Computed values

Within r2SCAN+rVV10, RbPaF<sub>6</sub> in Cmme, No. 67 is found to have a DOS effective mass m*<sub>DOS</sub> (holes) of 7.9 m0, a 300 K effective density of valence-band states N<sub>V</sub> of 5.6e+20 cm^-3 and a valence-band separation E<sub>v1</sub> − E<sub>v2</sub> of 0.00 eV.
C2H10Ce2F10N2 in C2/c was studied in r2SCAN+rVV10, where its DOS effective mass m*<sub>DOS</sub> (holes) equals 15 m0, its 300 K effective density of valence-band states N<sub>V</sub> equals 1.4e+21 cm^-3 and its valence-band separation E<sub>v1</sub> − E<sub>v2</sub> equals 0.00 eV.
Within r2SCAN+rVV10, YCl3 in C2/m is found to have a DOS effective mass m*<sub>DOS</sub> (holes) of 3.0 m0, a 300 K effective density of valence-band states N<sub>V</sub> of 1.3e+20 cm^-3 and a valence-band separation E<sub>v1</sub> − E<sub>v2</sub> of 0.19 eV.
HgPdSe2 in C2/m was studied in r2SCAN+rVV10, where its DOS effective mass m*<sub>DOS</sub> (holes) equals 1.6 m0, its 300 K effective density of valence-band states N<sub>V</sub> equals 5.3e+19 cm^-3 and its valence-band separation E<sub>v1</sub> − E<sub>v2</sub> equals 0.37 eV.
Within r2SCAN+rVV10, BiS<sub>2</sub> (bismuth disulfide) in C2/m, No. 12 is found to have a DOS effective mass m*<sub>DOS</sub> (holes) of 0.99 m0, a 300 K effective density of valence-band states N<sub>V</sub> of 2.5e+19 cm^-3 and a valence-band separation E<sub>v1</sub> − E<sub>v2</sub> of 0.02 eV.
Within r2SCAN+rVV10, FrHCl6 in C2/m is found to have a DOS effective mass m*<sub>DOS</sub> (holes) of 14 m0, a 300 K effective density of valence-band states N<sub>V</sub> of 1.3e+21 cm^-3 and a valence-band separation E<sub>v1</sub> − E<sub>v2</sub> of 0.00 eV.
Within r2SCAN+rVV10, PaZrI4 in Cm is found to have a DOS effective mass m*<sub>DOS</sub> (holes) of 3.8 m0, a 300 K effective density of valence-band states N<sub>V</sub> of 1.9e+20 cm^-3 and an E(VB) − E(VB−1) in the spin channel of the valence-band maximum of 0.02 eV.
Ba<sub>3</sub>Hf<sub>2</sub>Se<sub>7</sub> in Cmmm, No. 65 was studied in r2SCAN+rVV10, where its DOS effective mass m*<sub>DOS</sub> (holes) equals 4.8 m0, its 300 K effective density of valence-band states N<sub>V</sub> equals 2.6e+20 cm^-3 and its valence-band separation E<sub>v1</sub> − E<sub>v2</sub> equals 0.18 eV.
C<sub>20</sub>H<sub>12</sub>FeN<sub>8</sub>Pd in P-1, No. 2 was studied in r2SCAN+rVV10, where its DOS effective mass m*<sub>DOS</sub> (holes) equals 5.0 m0, its 300 K effective density of valence-band states N<sub>V</sub> equals 2.8e+20 cm^-3 and its valence-band separation E<sub>v1</sub> − E<sub>v2</sub> equals 0.00 eV.
MnSnBr4 in C2/m was studied in r2SCAN+U+rVV10, where its DOS effective mass m*<sub>DOS</sub> (holes) equals 0.87 m0, its 300 K effective density of valence-band states N<sub>V</sub> equals 2e+19 cm^-3 and its E(VB) − E(VB−1) in the spin channel of the valence-band maximum equals 0.32 eV.
C<sub>4</sub>H<sub>6</sub>CdN<sub>8</sub>S<sub>2</sub> in P2<sub>1</sub>/c, No. 14 was studied in r2SCAN+rVV10, where its DOS effective mass m*<sub>DOS</sub> (holes) equals 4.5 m0, its 300 K effective density of valence-band states N<sub>V</sub> equals 2.4e+20 cm^-3 and its valence-band separation E<sub>v1</sub> − E<sub>v2</sub> equals 0.33 eV.
IrBrF2 in C2/m was studied in r2SCAN+rVV10, where its DOS effective mass m*<sub>DOS</sub> (holes) equals 6.3 m0, its 300 K effective density of valence-band states N<sub>V</sub> equals 4e+20 cm^-3 and its valence-band separation E<sub>v1</sub> − E<sub>v2</sub> equals 0.34 eV.